Calculated properties

Q: What does GGA-PBEsol give for AlScO$_3$ (P3m1)?
A: The CBM effective mass is 0.45 m₀.